{"compound": "α-cristobalite SiO2(101) with 4.9 Q³ silanols/nm²", "system": "O atom (in HORu; bonded to H and Ru; accepting an H bond from O) of the adsorbed product of the step O-Ru(EtCp)* + H2O + H2O → O-Ru(OH)* + EtCpH + H2O (earlier: Ru(EtCp)(dmpd) binds at O-H and loses dmpd as Hdmpd; dmpd = 2,4-dimethylpentadienyl), coverage 0.61 per nm²", "method": "r2SCAN ΔSCF on r2SCAN+rVV10 geometries", "remark": "its lab check passed, but had no case like this; the product may have lower forms", "O 1s BE (vs. E_vac of the adsorbate-free surface, one-point calibration to experiment) [eV]": 537.77, "O 1s chemical shift referenced to the substrate's own O 1s line [eV]": -0.20, "initial-state contribution to the O 1s core-level shift relative to the substrate peak [eV]": 0.16, "final-state contribution to the O 1s core-level shift relative to the substrate peak [eV]": -0.36}